DFT results

rev-vdW-DF2 gives HfSe3 (Cmcm) (+1% biaxial strain in the (010) plane, other dimensions held) a strain energy of 1.579 meV atom⁻¹ and a direction-averaged in-plane stress σ_ip (positive for tension) of 1.223 GPa. DFT-r2SCAN gives Bi2GeO5 (Cmc21) ((001) plane strained biaxially by +3%) a strain energy of 13.07 meV atom⁻¹ and a direction-averaged in-plane stress σ_ip (positive for tension) of 4.756 GPa. DFT-HSE06 predicts that NiPt7 (Fm-3m) (uniaxial [111] strain of -2%) (remark: doubtful: the cells may be in different spin or electronic states, so their differences needn't come from the stated change) has a strain energy of -74.30 meV atom⁻¹ and a uniaxial normal stress (compression negative) of -6.771 GPa. rSCAN gives C3Si (Pmma) ((001) plane strained biaxially by +4.5%) a strain energy of 55.93 meV atom⁻¹ and a direction-averaged in-plane stress σ_ip (positive for tension) of 24.25 GPa. BEEF-vdW predicts that Ga4In3P3Sb4 (R3m) (uniaxial [0001] strain of +0.75%) has a strain energy of 0.403 meV atom⁻¹ and a uniaxial normal stress (compression negative) of 0.644 GPa. DFT-r2SCAN gives Ag5Cu (Cmmm) ((001) plane strained biaxially by +3%) a strain energy of 4.439 meV atom⁻¹ and a direction-averaged in-plane stress σ_ip (positive for tension) of 1.248 GPa. MACE-MPA-0+D3(BJ) (machine-learned potential) gives ZnIn2GeO6 (R3) (-1.6% uniaxial strain along [0001]) a strain energy of 1.532 meV atom⁻¹ and a uniaxial normal stress (compression negative) of -2.688 GPa. PET-MAD-S 1.6 (machine-learned potential) predicts that rutile tantalum dioxide (P42/mnm) ((110) plane strained biaxially by -3.6%, remaining dimensions unchanged) has a strain energy of 72.55 meV atom⁻¹ and a direction-averaged in-plane stress σ_ip (positive for tension) of -31.58 GPa. DFT-PBEsol gives Cu8Pd (I4/mmm) (uniaxial [001] strain of -1.2%) a strain energy of 0.361 meV atom⁻¹ and a uniaxial normal stress (compression negative) of -0.780 GPa. DFT-r2SCAN predicts that Au4Ti (I4/m) ((001) plane strained biaxially by +2%, remaining dimensions unchanged) has a strain energy of 13.12 meV atom⁻¹ and a direction-averaged in-plane stress σ_ip (positive for tension) of 5.855 GPa. SevenNet-0 (machine-learned potential) predicts that NiLaO3 (R-3c) ((0001) plane strained biaxially by +1.5%) has a strain energy of 3.254 meV atom⁻¹ and a direction-averaged in-plane stress σ_ip (positive for tension) of 2.988 GPa. DFT-PBEsol predicts that CaTiF6 (Fm-3m) (+2% biaxial strain in the (001) plane) has a strain energy of 6.634 meV atom⁻¹ and a direction-averaged in-plane stress σ_ip (positive for tension) of 2.884 GPa. SevenNet-l3i5 (machine-learned potential) gives Ni8Nb (I4/mmm) ((100) plane strained biaxially by +0.75%) a strain energy of 1.217 meV atom⁻¹ and a direction-averaged in-plane stress σ_ip (positive for tension) of 2.255 GPa. DFT-r2SCAN gives Ga4In3SbAs6 (R3m) ((0001) plane strained biaxially by +2%) a strain energy of 8.122 meV atom⁻¹ and a direction-averaged in-plane stress σ_ip (positive for tension) of 2.473 GPa. MACE-MPA-0 (machine-learned potential) gives Ca2ScAgS4 (P2/m) (+2.4% uniaxial strain along [100]) a strain energy of 2.928 meV atom⁻¹ and a uniaxial normal stress (compression negative) of 1.836 GPa. PET-OMat-S (machine-learned potential) predicts that Rh6PdCu (C2/m) (+1.5% biaxial strain in the (001) plane) has a strain energy of 6.777 meV atom⁻¹ and a direction-averaged in-plane stress σ_ip (positive for tension) of 5.094 GPa.